Simulation summary

HSE06+SOC predicts that electrons in 10H-ZnS in P63mc has a thermopower S with 1e+18 carriers/cm³ at 900 K of -432 μV K⁻¹, a thermopower S with 1e+19 carriers/cm³ at 900 K of -240 μV K⁻¹ and a thermopower S with 1e+20 carriers/cm³ at 900 K of -87 μV K⁻¹. HSE06+SOC predicts that holes in ThCr2B6 in Immm has a thermopower S with 1e+18 carriers/cm³ at 900 K of 13 μV K⁻¹, a thermopower S with 1e+19 carriers/cm³ at 900 K of 13 μV K⁻¹, a thermopower S with 1e+20 carriers/cm³ at 900 K of 13 μV K⁻¹ and a thermopower S with 1e+21 carriers/cm³ at 900 K of 13 μV K⁻¹. HSE06+SOC predicts that electrons in LaAuSb2 in No. 129 has a thermopower S with 1e+18 carriers/cm³ at 900 K of -25 μV K⁻¹, a thermopower S with 1e+19 carriers/cm³ at 900 K of -25 μV K⁻¹ and a thermopower S with 1e+20 carriers/cm³ at 900 K of -24 μV K⁻¹. r2SCAN+SOC gives electrons in Bi3SbTe6 in R-3m (remark: The undoped crystal's own electrons and holes change the coefficient by 10 μV/K or more up to 10¹⁹ per cm³ at 300 K, up to 10¹⁹ at 600 K and up to 10²⁰ at 900 K, and the second set's often at heavier doping and lower temperature too. Those values, of which some even have their sign reversed, hang on the gap, and on giving electrons and holes the same relaxation time. r2SCAN usually makes a gap too narrow. HSE06 gives these bands a gap of 0.12 eV) a thermopower S with 1e+18 carriers/cm³ at 900 K of 10 μV K⁻¹ and a thermopower S with 1e+19 carriers/cm³ at 900 K of -8 μV K⁻¹. r2SCAN+SOC gives electrons in Sn5TeSe4 in No. 12 (remark: The undoped crystal's own electrons and holes change the coefficient by 10 μV/K or more up to 10¹⁸ per cm³ at 300 K, up to 10¹⁹ at 600 K and up to 10²⁰ at 900 K, and the second set's often at heavier doping and lower temperature too. Those values hang on the gap, and on giving electrons and holes the same relaxation time. r2SCAN usually makes a gap too narrow. HSE06 gives these bands a gap of 0.14 eV) a thermopower S with 1e+21 carriers/cm³ at 900 K of -93 μV K⁻¹. r2SCAN+SOC gives holes in Cu2HgSiSe4 in Pmn21 (remark: The undoped crystal's own electrons and holes change the coefficient by 10 μV/K or more up to 10¹⁹ per cm³ at 600 K and up to 10²⁰ at 900 K, and the second set's often at heavier doping and lower temperature too. Those values, of which some even have their sign reversed, hang on the gap, and on giving electrons and holes the same relaxation time. r2SCAN usually makes a gap too narrow. HSE06 gives these bands a gap of 1.00 eV) a thermopower S with 1e+19 carriers/cm³ at 900 K of 4 μV K⁻¹. HSE06+SOC predicts that holes in BaMg2Sn2 in No. 129 has a thermopower S with 1e+18 carriers/cm³ at 900 K of -2 μV K⁻¹, a thermopower S with 1e+19 carriers/cm³ at 900 K of -2 μV K⁻¹, a thermopower S with 1e+20 carriers/cm³ at 900 K of -3 μV K⁻¹ and a thermopower S with 1e+21 carriers/cm³ at 900 K of -21 μV K⁻¹. r2SCAN+SOC predicts that holes in β-GaS in P63/mmc has a thermopower S with 1e+21 carriers/cm³ at 900 K of 82 μV K⁻¹.